* WC (P-6m2), Cu migration by the vacancy mechanism, on C's site, paired with a vacancy of C: optB86b-vdW on r2SCAN geometries (remark: not checked against measurements) vacancy–solute binding energy, positive for attraction 0.35 eV
* tantalum carbide (TaC) (Fm-3m), vacancy-assisted Si migration, Ta-site substitutional–vacancy pair, vacancy also on the Ta site: optB86b-vdW on r2SCAN geometries (remark: not checked against measurements) vacancy–solute binding energy, positive for attraction 0.09 eV